When NaK2H2F [No. 8] (+2.4% (001) biaxial strain, out-of-plane dimension fixed) is calculated with DFT-r2SCAN, the energy relative to the unstrained cell is 3.302 meV/atom and the mean in-plane stress, positive in tension is 1.135 GPa.
When Ni10PtFe [No. 12] is calculated with DFT-HSE06, the formation energy is -0.24 eV/atom.
We ran PET-OMat-S (machine-learned potential) on Li9NS3 [No. 221] and found that its volume is 12.8 Å³/atom.
When Al2CaSi2O8 [No. 147] is calculated with MS0, the formation energy is -3.20 eV/atom. As measured, Al2CaSi2O8 (anorthite, P-1) has a formation enthalpy of -4233.5 kJ/mol (298 K).
We ran DFT-r2SCAN on TaAlO4 [No. 216] (constrained to the AlVO4 lattice) (remark: without LO-TO splitting) and found that its highest zone-center phonon frequency is 1249 cm-1.
We ran rVV10 on AlGa2Te3 [No. 12] and found that its bulk modulus is 25 GPa.
When ordered Zr2.5Ti0.5Sn [No. 139] is calculated with DFT-PBEsol, the formation energy is -0.39 eV/atom.
We ran DFT (LDA) on BaSrMg2Zn4Ge4 [C2/m] and found that its density of states within about 0.4 eV of the Fermi level is 0.200 states/eV per atom.
When Mo2C [No. 58] is calculated with r2SCAN+D3(BJ)+SOC, the calculated band gap is 0.00 eV. When MoC0.5 (alloy, β, hexagonal, P63/mmc) is measured, the band gap is 0 eV (a metal, no gap).
We ran PET-OMAD-S (machine-learned potential) on Sn3Ge11 [No. 160] and found that its formation energy is 0.04 eV/atom.
We ran DFT-PBEsol on Cd6SeTe5 [No. 146] and found that its volume is 33.1 Å³/atom.
We ran DFT-r2SCAN on Pd5MgAs [No. 123] and found that its lattice constant a is 3.971 Å, its lattice constant c is 6.986 Å, its density is 9.514 g/cm³ and its mean distance to the nearest neighbour is 2.581 Å.
We ran LDA (VWN) on CaCu4In [F-43m] (+0.75% uniaxial strain along [001]) and found that its density of states within about 0.2 eV of the Fermi level is 0.473 states/eV per atom.
We ran DFT-HSE06 on Zn2AuAgZr2 [No. 187] (under 5 GPa) and found that its lowest optical phonon at the zone centre (negative if imaginary) is 80.66 cm⁻¹.
When SnSc2Sb [No. 166] is calculated with DFT-r2SCAN, the density is 5.387 g/cm³, the mean distance to the nearest neighbour is 2.926 Å, the lattice constant a is 4.009 Å, the lattice constant c is 21.95 Å and the mean distance from the Sb site to its 6 nearest neighbours is 2.902 Å.
When AlCr6Si [No. 123] is calculated with DFT-r2SCAN (remark: doubtful), the density is 5.978 g/cm³, the mean distance to the nearest neighbour is 2.540 Å, the lattice constant a is 4.129 Å, the lattice constant c is 5.980 Å and the mean distance from the Cr site to its 12 nearest neighbours is 2.673 Å.
When ordered Hf0.75Zr0.25GeSb [No. 107] (under 2 GPa) is calculated with DFT-r2SCAN, the volume is 20.5 Å³/atom.
When ordered Si0.5Ge0.5 [No. 186] is calculated with DFT-r2SCAN, the lowest optical phonon at the zone centre (negative if imaginary) is 67.36 cm⁻¹, the mean lattice thermal conductivity at 300 K is 103.5 W/(m K), the lattice thermal conductivity across the c axis at 300 K is 109.7 W/(m K), the lattice thermal conductivity along the c axis at 300 K is 91.13 W/(m K) and the mean lattice thermal conductivity at 300 K with a single isotope of each element is 148.1 W/(m K).
When ZnNaRbS2 [No. 15] is calculated with BLYP+D3(BJ), the mean electron effective mass is 0.27 m_e.
We ran PET-OMat-S (machine-learned potential) on Pt6W3CrV2 [No. 12] (remark: not the ground state) and found that its formation energy is -0.31 eV/atom.
We ran TPSS on V2TiC2 [No. 166] and found that its density of states within about 0.2 eV of the Fermi level is 0.351 states/eV per atom.
When PdCsBr3 [No. 12] ((100) in-plane biaxial strain of +3%) is calculated with DFT-PBEsol, the energy relative to the unstrained cell is 2.071 meV/atom and the mean in-plane stress, positive in tension is 0.287 GPa.
When CuPd2V [No. 123] is calculated with DFT-r2SCAN, the volume is 13.6 Å³/atom.
We ran r2SCAN+rVV10 on AuCaSrSb [No. 216] (uniaxial strain ε = +0.75% along [100]) and found that its volume is 28.2 Å³/atom.